Simulation summary

PBEsol ΔSCF on HSE06 geometries predicts that an O atom (bonded to 1 Zn at 1.99 Å and 3 In at 2.13 to 2.40 Å; 4.7 Å from the defect's centre; 4.4 Å into the amorphous InGaZn4O7 from the interface) at an O vacancy with added NH (charge 0; 1.2 Å into the amorphous InGaZn4O7 from the interface) in a stack of amorphous HfO2 film on amorphous InGaZn4O7 (remark: atoms' shifts narrowly missed their lab check; one small model of the interface) has an O 1s binding energy shift with respect to the same atom without the defect of 0.06 eV, an O 1s ΔBE, initial-state part (with defect minus without, same atom) of 0.04 eV and a final-state contribution to the O 1s core-level shift relative to the same atom without the defect of 0.02 eV.

r2SCAN-D4/SMD//B3LYP-D4 with no outer waters gives the aqueous conversion of [VO(C6H6O7)(OH)(H2O)] (distorted octahedral, singlet, ligand bound by 1 alcohol O and 2 carboxyl O, protonated at carboxyl O ×2) to [VO(C6H6O7)(OH)(H2O)] (octahedral, singlet, ligand bound by 1 alcohol O and 2 carboxyl O, protonated at carboxyl O ×2) (ligand, in any protonation state: citrate) (remark: not checked against measurements) a standard ΔG at 25 °C of 12.4 kJ/mol.